Computed values

Calculations on aluminum vacancies in w-AlN (net charge -3 e) with r2SCAN (remark: a lower structure may have been missed; this charge state may not be the stable one) yield a nitrogen–vacancy separation for the 3 closest nitrogen atoms of 2.08 Å and a distance of the 4th nearest nitrogen atom from the vacant lattice site of 2.35 Å.